Q: What does r²SCAN+U with spin-orbit coupling give for FeVO4 [I41md]?
A: The canting angle is 0.00 ° and the weak moment per magnetic atom is 0.000 μB.